Calculated properties

Task: estimate the PBEsol result for hexagonal lutetium indium gallium oxide LuIn2GaO6 (P-6m2, No. 187).
Answer: V/N 12.8 Å^3/atom

Q: What does PET-OMat-S (machine-learned potential) give for MoNi (P4/nmm)?
A: The V/N is 13.4 Å^3/atom.